Computed values

Formula; Symmetry; Theory; Mixing enthalpy with respect to Fd-3m SnS2 and Fd-3m SnSe2 [meV per atom]
Sn2SeS3; R-3m, no. 166; rev-vdW-DF2; 2.488
Sn4Se5S3; Cm, no. 8; r2SCAN; 4.935